Formula; Space group; Case; Theory; Remark; Binding energy of interstitial B to the vacancy (positive if they attract, without zero-point energy) [eV]; Binding energy of interstitial B to the vacancy (positive if they attract, with zero-point energy from r2SCAN) [eV]
MoSi2; I4/mmm; B trapped at a vacancy of Si, B next to 5 Si and 5 Mo; RPBE on rescaled r2SCAN geometries; not checked against measurements; 2.62; 2.68